{"formula": "second transition state in the aqueous cleavage of the Si-O bond of Si(OSiH3)2(OH)-OSiH3 (a cluster model of SiO2) by water (helped by NH4⁺)", "case": "3 further explicit waters, etchant at 1 mol/L, associative path; at this point: H transfer", "xc": "ωB97M-V/SMD//B3LYP-D4", "WBI of the Si–O bond to the leaving group": 0.42, "central Si atomic charge (IAO) [e]": 1.86, "IAO atomic charge on the departing O atom [e]": -0.91}
{"formula": "SiHOH* → OH* + SiH* on Ru(101̄5)", "xc": "harmonic transition-state theory on RPBE//rev-vdW-DF2", "remark": "the barrier may be far too high, as the path may not begin at the reactant's lowest pose", "200 °C forward rate constant, log10(k/s⁻¹)": 2.8, "300 °C forward rate constant, log10(k/s⁻¹)": 4.4, "400 °C forward rate constant, log10(k/s⁻¹)": 5.6, "log10 of the reverse reaction rate per site in s⁻¹ at unit coverages and 300 °C": -0.8}
{"formula": "diamond cubic Si", "sg": "Fd3̄m, cubic", "case": "Pt_Si, charge +1, spin 1/2, about C3v symmetry, nucleus: Si with 4 Si at 2.35 to 2.36 Å, 5.88 Å from the atom with the most spin, mean of 3 alike", "xc": "DD-PBE0 on HSE06 geometries", "remark": "the isotropic part lacks core polarization", "²⁹Si Fermi contact term [MHz]": -4.38, "axial spin-dipolar term b of the ²⁹Si A-tensor (A∥ = a_iso + 2b) [MHz]": -1.41}
{"formula": "gas-phase reaction RuCl3 + H2 → RuHCl2 + HCl", "xc": "CCSD(T)//PBE0-D3(BJ)", "remark": "not checked against measurements; the program warned about an electronic state; oxidative addition wasn't searched", "one-step barrier height in enthalpy at 298 K with respect to the free reactants [kJ mol⁻¹]": 28.8}
{"formula": "loss of one H atom from adsorbed CH₃CH(CH₃)CH₃ to the Al/Co-terminated CoAl(110) surface, leaving CH₃CH(CH₂)CH₃* and H*", "xc": "harmonic transition-state theory on r²SCAN+rVV10//rev-vdW-DF2", "remark": "the same calculation in rev-vdW-DF2 missed its lab check on barriers; the slab's lower magnetic state isn't used", "200 °C forward rate constant, log10(k/s⁻¹)": 6.5, "300 °C forward rate constant, log10(k/s⁻¹)": 7.5, "400 °C forward rate constant, log10(k/s⁻¹)": 8.2, "log10 of the reverse reaction rate per site in s⁻¹ at unit coverages and 300 °C": 3.5, "log10 of the reactive sticking coefficient at 300 °C": -3.5}
{"formula": "aqueous-phase scission of the silicon–germanium bond in Si(SiH₃)₂(OH)-GeH₃ (a molecular model for SiGe) by the OH⁻ ion", "case": "direct mechanism with no adduct intermediate, 3 additional explicit waters, etchant concentration 1 mol/L", "xc": "ωB97M-V/SMD//B3LYP-D4", "remark": "this method missed its lab check", "ΔG(separated reactants → reactant complex) at 25 °C [kJ mol⁻¹]": -17.0, "G_rel of the first TS (Si-O forming, Si-Ge breaking) at 25 °C, referenced to the free reactants [kJ mol⁻¹]": 39.5, "ΔG of the intermediate vs. separated reactants (bond broken, new group bound to the center, 25 °C) [kJ mol⁻¹]": -21.7, "relative free energy of the second transition structure (H transfer) at 25 °C, with the sum of the isolated reactants set to zero [kJ mol⁻¹]": -2.8, "Gibbs free energy of the product complex relative to the separated reactants at 25 °C [kJ mol⁻¹]": -82.4}
{"formula": "gaseous BMe3(OH2)", "case": "name: aquatrimethylboron", "xc": "ωB97M-V//ωB97X-D3(BJ)", "remark": "not checked against measurements", "vertical ionization energy [eV]": 10.10, "ionization energy (adiabatic) [eV]": 8.66}
{"formula": "InGaZnO₄ (amorphous, quench rate = 270 K/ps)", "case": "Zn atom (bonded to 3 O; to 4 O without the defect; 2.53 Å from the defect) at an O vacancy (charge 0; the missing O was bonded to 1 In, 1 Ga and 2 Zn; nearest metals Ga at 1.5 Å, In at 1.9 Å, Zn at 2.2 Å, Zn at 2.5 Å and In at 3.5 Å)", "xc": "HSE06 on r²SCAN geometries", "remark": "such values missed their lab check; a learned potential made the glass", "⁶⁷Zn quadrupolar coupling constant C_Q [MHz]": 50.5}
{"formula": "clean Cu(111)", "case": "reaction EtI → C2H4I* + H* (by C-H scission; EtI = iodoethane), 0.88 nm² periodic slab model", "xc": "r²SCAN+rVV10", "C–H separation at the saddle point for the bond that breaks [Å]": 1.67, "TS imaginary frequency (lower bound) [cm^-1]": 1039}
{"formula": "bixbyite In2O3", "sg": "Ia-3", "case": "Y on In's site, charge +1, spin 1/2, on the In site with 6 O at a mean 2.19 Å, about C2 symmetry, nucleus: In with 5 O at 2.10 to 2.20 Å, 2.53 Å from the atom with the most spin, mean of 2 alike", "xc": "HSE06", "e²Qq/h of ¹¹⁵In [MHz]": -124, "EFG asymmetry parameter η": 0.83, "site spin magnetisation (Voronoi-cell integration) [electrons]": -0.003, "site-projected net spin of s character (PAW sphere) [electrons]": -0.005, "p contribution to the site's PAW-sphere spin magnetisation [electrons]": -0.004, "integrated d spin density inside the atomic PAW sphere [electrons]": 0.004}
{"formula": "GeO₂ film on the Ge(001) substrate in model 2", "case": "Ge atom (bonded to 2 O at 1.76 to 1.79 Å and 2 Ge at 2.44 to 2.54 Å; 0.5 Å into the amorphous GeO2 from the interface) in a stack", "xc": "r²SCAN ΔSCF on HSE06 geometries", "remark": "atoms' shifts narrowly missed their lab check; one small model of the interface; includes this model's interface dipole", "Ge 2p binding energy shift relative to the average inside the Ge layer [eV]": 0.79}
{"formula": "hydroxylated (001) surface of monoclinic HfO₂ with 7.6 bridging OH groups per nm²", "case": "band of the symmetric C-H stretch of CH3 bonded to Si (3 modes per cell) at the reacting site after the step O-H* + SiMe3(NMe2) → O-SiMe3* + HNMe2, slab model with a cell area of 1.1 nm²", "xc": "rev-vdW-DF2", "remark": "such values missed their lab check in r2SCAN+rVV10; the product may have lower forms", "intensity-weighted ⟨ν̃_harm⟩ [cm^-1]": 2930}
{"formula": "free-standing Hf₀.₅Zr₀.₅O₂ slab (parent phase: polar orthorhombic Pca21, orientation: (001), cation layers: 6)", "case": "[001] polar axis, alternating Hf/Zr cation planes, F⁻ adsorption on the positive face and F-for-O substitution on the negative face, 3 of each per 53 Å² (1×2) cell", "xc": "r²SCAN+rVV10", "remark": "not checked against measurements; it may have no barrier to the lower form; only metastable; the k-mesh can miss a band edge", "electron affinity from the bulk CBM at the positive polar surface [eV]": 3.09, "E_ea relative to the bulk conduction-band edge (negatively polarised face) [eV]": 3.24}
{"formula": "TiO₂:Ga,Sb (rutile, 2 Ga_Ti + 2 Sb_Ti in 8 f.u.)", "case": "lowest arrangement found, stress-free, space group Cmmm, the ideal rutile cell's axes a ≤ b, single domain at 0 K and fixed strain", "xc": "PBEsol", "remark": "the same calculation in r2SCAN+rVV10 missed its lab check; undoped rutile TiO2 comes out much too soft", "relative permittivity ε_r in the c direction from the D–E chord between ±1 MV/cm": 106, "induced polarisation along the c axis at 1 MV/cm [μC cm⁻²]": 9.31, "stored energy density at 1 MV/cm along the c axis [J/cm³]": 4.37}
{"formula": "hydroxyl-terminated β-Ga₂O₃(010), 5.8 terminal OH and 5.8 bridging OH per nm²", "case": "reaction O-H* + SnI4 → O-SnI3* + HI (first ligand exchange), 1.37 nm² simulation cell", "xc": "HSE06-D3(BJ)//r²SCAN+rVV10", "remark": "not checked against measurements", "E_ads before reaction (negative = bound) [eV]": -1.67, "reaction energy from separated reactants to separated products [eV]": -0.25, "E_rxn at the most stable site found (separated products vs. separated reactants) [eV]": -0.68, "reaction energy from separated reactants to adsorbed products, before desorption [eV]": -0.86, "desorption energy of the volatile product [eV]": 0.61}
{"formula": "YNi₄B", "sg": "P6/mmm, hexagonal", "case": "r2SCAN lattice parameters and atomic positions", "xc": "r²SCAN + SOC + Boltzmann transport with a constant relaxation time", "remark": "the same calculation in r2SCAN missed its lab check on Hall coefficients for a constant mean free path; a component's sign depends on the scattering that is assumed; so anisotropic that a polycrystal's value can lie far from the mean", "ordinary Hall coefficient for B ∥ a and ω_cτ ≪ 1 at 295 K (R_H < 0 for electrons) [×10⁻¹⁰ m³/C]": 2.44, "low-field ordinary Hall coefficient R_H at 295 K for B ∥ c [×10⁻¹⁰ m³/C]": 2.80, "orientationally averaged weak-field ordinary Hall coefficient at 295 K [×10⁻¹⁰ m³/C]": 2.56}